{"compound": "ZrZnGa", "space_group": "F-43m", "method": "rMS-RPBEl", "density of states within about 0.2 eV of the Fermi level [states/eV per atom]": 0.524, "mean Fermi velocity [10⁵ m/s]": 4.974}
{"compound": "Nb4CuGa", "space_group": "I422", "method": "MACE-MPA-0 (machine-learned potential)", "lowest optical phonon at the zone centre (negative if imaginary) [cm⁻¹]": 69.22}
{"compound": "K2Na2SSe", "space_group": "P4mm", "method": "vdW-DF-cx", "mean electron mass [electron masses]": 0.27}
{"compound": "ZrTi2InB", "space_group": "P4/mmm", "method": "HSE", "elastic constant C33 [GPa]": 318.8, "elastic constant C44 [GPa]": 77.97, "Poisson's ratio (Hill average)": 0.199, "longitudinal speed of sound in a polycrystal [km/s]": 6.682, "transverse speed of sound in a polycrystal [km/s]": 4.096, "elastic Debye temperature [K]": 520.4}
{"compound": "Y6InBiO2", "space_group": "Fm-3m", "method": "WC", "density of states within about 0.4 eV of the Fermi level [states/eV per atom]": 0.859}
{"compound": "MoGaOBr4", "space_group": "C2", "method": "rVV10", "volume [Å³ per atom]": 26.0}
{"compound": "Pt8NiAg", "space_group": "P2/m", "method": "GGA-PBEsol", "net moment [μB per atom]": 0.13}
{"compound": "HfTi2MoN4", "space_group": "P3m1", "method": "MACE-MPA-0 (machine-learned potential)", "volume [Å³ per atom]": 10.2}